According to r²SCAN with semicore states, an O atom (bonded to 1 In, 1 Ga and 1 Zn at 1.90 to 2.12 Å) in amorphous InGaZnO4 of low density (4.75 g/cm³) (defect-free, quenched sample 5) (remark: such values missed their lab check; a learned potential made the glass) has a quadrupole coupling C_Q of ¹⁷O of 5.69 MHz.